Computed values

We ran r2SCAN meta-GGA on hexagonal ordered W0.5Mo0.5S2 [P-6m2] and found that its magnetic moment is 0.00 μB/atom.